SnInO2 (R-3m)
functional: GGA-PBEsol
bulk modulus K: 116 GPa

PrPt3B (P4mm)
functional: r²SCAN
bulk modulus K: 183 GPa